Simulation summary

| Compound | Space group | Functional | Cell volume per atom [Å^3/atom] |
|---|---|---|---|
| PtNiCo<sub>2</sub> | P4mm | PBE | 12.3 |